With ωB97M-V//r2SCAN+rVV10, we obtain for the etch reaction MnCl2(s) + pyridine(g) → MnCl2(py)(g) (py = pyridine) of MnCl₂ in its bulk form (R-3m) (remark: only r2SCAN+rVV10 has a lab check's verdict) an overall reaction energy per atom removed of 1.16 eV. With rev-vdW-DF2//r2SCAN+rVV10, we obtain for the etch reaction GaF3(s) + 2 CH4(g) → GaF(CH3)2(g) + 2 HF(g) of bulk GaF3 (R-3c) (remark: only r2SCAN+rVV10 has a lab check's verdict) an overall reaction energy per atom removed of 3.69 eV. Calculations on the etch reaction ZnF2(s) + C2H6(g) → ZnF(C2H5)(g) + HF(g) of ZnF₂ in its bulk form (P42/mnm) with ωB97M-V//r2SCAN+rVV10 (remark: only r2SCAN+rVV10 has a lab check's verdict) yield an overall reaction energy per atom removed of 3.43 eV. With ωB97M-V//r2SCAN+rVV10, we obtain for the reaction Zr* + 4 F* + SiBr4(g) → Zr vacancy + ZrF3Br(g) + SiFBr3(g) at a top Zr atom (originally bonded to 6 F) on β-ZrF₄ (1̄11) facet (1.80 nm² cell) (remark: r2SCAN+rVV10 missed its lab check on which materials etch) an overall reaction energy per atom removed of 2.42 eV. Calculations on the reaction Zn* + 2 iPrOH(g) → Zn vacancy holding 2 H + Zn(OiPr)2(g) at a top Zn atom (originally bonded to 3 O) on bare wurtzite ZnO(10-10) (1.34 nm² cell) with ωB97M-V//r2SCAN+rVV10 (remark: r2SCAN+rVV10 missed its lab check on which materials etch) yield an overall reaction energy per atom removed of 0.80 eV. Calculations on the etch reaction ScF3(s) + 3 HI(g) → ScI3(g) + 3 HF(g) of ScF₃ in its bulk form (Pm-3m) with RPBE//r2SCAN+rVV10 (remark: only r2SCAN+rVV10 has a lab check's verdict) yield an overall reaction energy per atom removed of 3.25 eV. With ωB97M-V//r2SCAN+rVV10, we obtain for the etch reaction InF3(s) + 2 HI(g) → InFI2(g) + 2 HF(g) of InF₃ in its bulk form (R-3c) (remark: only r2SCAN+rVV10 has a lab check's verdict) an overall reaction energy per atom removed of 1.49 eV. Calculations on the reaction In* + 3 HCl(g) + N2H4(g) → In vacancy holding 3 H + InCl3(N2H4)(g) at a top In atom (originally bonded to 5 O) on bare bixbyite In2O3(111) (1.78 nm² cell) with r2SCAN+rVV10 (remark: not checked against measurements; the last uptake includes an O atom's return to its site) yield an overall reaction energy per atom removed of -2.71 eV. With ωB97M-V//r2SCAN+rVV10, we obtain for the reaction Hf* + 4 F* + Sn(acac)2(g) → Hf vacancy + HfF3(acac)(g) + SnF(acac)(g) at a top Hf atom (originally bonded to 5 F and 1 O) on amorphous HfO₂ film surface carrying 6.7 fluorine atoms per nm² (1.19 nm² cell) (remark: r2SCAN+rVV10 missed its lab check on which materials etch; one patch of a glass that a learned potential made; the surface is metastable, as it has a lower form) an overall reaction energy per atom removed of 3.96 eV. With HSE06-D3(BJ)//r2SCAN+rVV10, we obtain for the reaction Al* + 3 HCl(g) + pyridine(g) → Al vacancy holding 3 H + AlCl3(py)(g) (py = pyridine) at a top Al atom (originally bonded to 3 O) on amorphous Al₂O₃ at zero adsorbate coverage (1.11 nm² cell) (remark: not checked against measurements; one patch of a glass that a learned potential made) an overall reaction energy per atom removed of -3.84 eV. With rev-vdW-DF2//r2SCAN+rVV10, we obtain for the reaction Cr* + 3 Hhfac(g) → Cr vacancy holding 3 H + Cr(hfac)3(g) at a top Cr atom (originally bonded to 5 O) on clean Cr₂O₃(011̄2) slab (1.32 nm² cell) (remark: r2SCAN+rVV10 missed its lab check on which materials etch) an overall reaction energy per atom removed of -2.21 eV. Calculations on the etch reaction LiF(s) + H(Me2amd)(g) → Li(Me2amd)(g) + HF(g) (Me2amd = N,N'-dimethylacetamidinate) of bulk LiF (Fm-3m) with ωB97M-V//r2SCAN+rVV10 (remark: only r2SCAN+rVV10 has a lab check's verdict) yield an overall reaction energy per atom removed of 3.39 eV. Calculations on the etch reaction HfF4(s) + 4 H2(g) → HfH4(g) + 4 HF(g) of HfF₄ in its bulk form (C2/c) with HSE06-D3(BJ)//r2SCAN+rVV10 (remark: only r2SCAN+rVV10 has a lab check's verdict) yield an overall reaction energy per atom removed of 11.19 eV. Calculations on the etch reaction CoCl2(s) + CO(g) → CoCl2(CO)(g) of CoCl₂ in its bulk form (R-3m) with rev-vdW-DF2//r2SCAN+rVV10 (remark: only r2SCAN+rVV10 has a lab check's verdict; another spin state is close in energy) yield an overall reaction energy per atom removed of 0.69 eV. With HSE06-D3(BJ)//r2SCAN+rVV10, we obtain for the reaction Zr* + 4 F* + 2 Hhfac(g) → Zr vacancy + ZrF2(hfac)2(g) + 2 HF(g) at a top Zr atom (originally bonded to already come out onto the surface, 6.4 Å from its site, and has 6 F) on surface-fluorinated monoclinic ZrO₂(1̄11) (F coverage: 18.0 atoms/nm²) (in a rebuilt form of the surface, 1.33 nm² cell) (remark: r2SCAN+rVV10 missed its lab check on which materials etch; the surface has many rebuilt forms, and lower ones may exist; the surface is metastable, as it has a lower form) an overall reaction energy per atom removed of 2.11 eV. With r2SCAN+rVV10, we obtain for the reaction Cu* + 2 Cl* + HCOOH(g) → Cu vacancy + CuCl(HCOO)(g) + HCl(g) at a top Cu atom (originally bonded to 4 Cl) on CuCl2(001) (1.67 nm² cell) (remark: this method missed its lab check on which materials etch; a lower magnetic state may exist) an overall reaction energy per atom removed of 3.62 eV.